{"formula": "Zr10AgAu", "sg": "C2/m", "xc": "HSE06", "formation energy from the elements [eV atom⁻¹]": 0.00}
{"formula": "Rh6ZnAgGa4", "sg": "I4/mmm", "xc": "PET-OMat-S (machine-learned potential)", "formation energy from the elements [eV atom⁻¹]": -0.51}